Simulation summary

Crystal; Space group; Case; Theory; Formation energy E_f [eV]
Mg2CuAs2O8; P-1; neutral missing oxygen atom (site 4 of 4), pure-element reservoirs, 26-atom supercell; HSE06; 3.1